First-principles data

Task: estimate the HSE06 hybrid DFT result for TiPtNiZn in I-4m2 (-2.25% uniaxial strain along [100], other dimensions held).
Answer: calculated electronic band gap 0.00 eV

Q: What does DFT-LDA give for Sr3Ga2SnPb in No. 44?
A: The calculated electronic band gap is 0.00 eV.

Q: What does HSE06+D3(BJ) give for CCl2F2 in No. 43 (at 3 GPa)?
A: The calculated electronic band gap is 7.31 eV.

Q: What does HSE06 hybrid DFT give for Ta5ZrC3 in No. 156?
A: The calculated electronic band gap is 0.00 eV.

Task: estimate the HISS+SOC result for Cd4Hg3S6Se in R3m (at 1 GPa).
Answer: calculated electronic band gap 0.94 eV

Q: What does GLLB-SC give for PbCd2ZnSe4 in Pm (+1.2% biaxial strain in the (001) plane)?
A: The calculated electronic band gap is 1.04 eV.

Task: estimate the HSE06 hybrid DFT result for Hf3ScTi4Sb4 in No. 107.
Answer: calculated electronic band gap 0.00 eV

Q: What does rVV10 give for ordered Sc2Se0.5Te2.5 in No. 166?
A: The calculated electronic band gap is 0.23 eV.